Calculated properties

1. a shorted capacitor of polar (Pca21) ZrO2 (001) between Hf(0001) electrodes, 8 cation planes thick, hcp Hf strained to fit the film, abrupt single-domain model, polarization counted from cubic fluorite, planes counted from the interface that the polarization points away from: r²SCAN+rVV10 (remark: not checked against measurements) mean net Bader charge on the cations of cation layer 1 2.28 e, mean net Bader charge on the cations of cation layer 2 2.67 e, mean net Bader charge on the cations of cation layer 3 2.68 e, mean net Bader charge on the cations of cation layer 4 2.68 e, mean net Bader charge on the cations of cation layer 5 2.68 e, mean net Bader charge on the cations of cation layer 6 2.64 e
2. a shorted capacitor of wurtzite Ga0.67Sc0.33N (0001) between N-ended ZrN(111) electrodes, 8 cation planes thick, ordered alloy with zigzag chains of the rarer cation, rock-salt ZrN strained to fit the film, abrupt single-domain model, planes counted from the interface that the polarization points away from: r²SCAN+rVV10 (remark: not checked against measurements; an electrode reconstructed) mean net Bader charge on the cations of cation layer 1 1.69 e, mean net Bader charge on the cations of cation layer 2 1.71 e, mean net Bader charge on the cations of cation layer 3 1.70 e, mean net Bader charge on the cations of cation layer 4 1.70 e, mean net Bader charge on the cations of cation layer 5 1.70 e, mean net Bader charge on the cations of cation layer 6 1.70 e
3. shorted capacitor of polar (Pca21) Hf0.5Zr0.5O2 (001) on Ti-ended TiN(111) and under Al(111), 8 cation planes thick, ordered alloy, rock-salt TiN and fcc Al strained to fit the film, abrupt single-domain model, polarization counted from cubic fluorite, polarized toward the top interface, planes counted from the interface that the polarization points away from: r²SCAN+rVV10 (remark: not checked against measurements; the top electrode is strained by up to 6.9%; an electrode reconstructed) mean net Bader charge on the cations of cation layer 1 2.23 e, mean net Bader charge on the cations of cation layer 2 2.66 e, mean net Bader charge on the cations of cation layer 3 2.67 e, mean net Bader charge on the cations of cation layer 4 2.67 e, mean net Bader charge on the cations of cation layer 5 2.67 e, mean net Bader charge on the cations of cation layer 6 2.67 e
4. a shorted capacitor of polar (Pca21) Hf0.5Zr0.5O2 (001) between Ti-ended TiN(111) electrodes, 8 cation planes thick, ordered alloy, rock-salt TiN strained to fit the film, abrupt single-domain model, polarization counted from cubic fluorite, with W in place of the metal of the electrode's first plane at its top interface, polarized toward the top interface, planes counted from the interface that the polarization points away from: r²SCAN+rVV10 (remark: not checked against measurements) mean net Bader charge on the cations of cation layer 1 2.22 e, mean net Bader charge on the cations of cation layer 2 2.66 e, mean net Bader charge on the cations of cation layer 3 2.67 e, mean net Bader charge on the cations of cation layer 4 2.67 e, mean net Bader charge on the cations of cation layer 5 2.67 e, mean net Bader charge on the cations of cation layer 6 2.67 e
5. short-circuited Pt(111)/Hf0.5Zr0.5O2(111)/Pt(111) capacitor with the film in the ferroelectric Pca2_1 phase, 6 cation planes thick, ordered alloy, fcc Pt strained to fit the film, abrupt single-domain model, polarization counted from cubic fluorite, polarized from bottom to top, with one O vacancy just under cation plane 6 from the bottom (by its place in the cubic fluorite), on a site that is threefold in the bulk, one per 45 Å², neutral cell, planes counted from the interface that the polarization points away from: r²SCAN+rVV10 (remark: not checked against measurements; an electrode reconstructed; the vacancy moved to another sort of site, and these values are for that one) mean net Bader charge on the cations of cation layer 1 2.62 e, mean net Bader charge on the cations of cation layer 2 2.67 e, mean net Bader charge on the cations of cation layer 3 2.67 e, mean net Bader charge on the cations of cation layer 4 2.67 e, mean net Bader charge on the cations of cation layer 5 2.67 e, mean net Bader charge on the cations of cation layer 6 2.53 e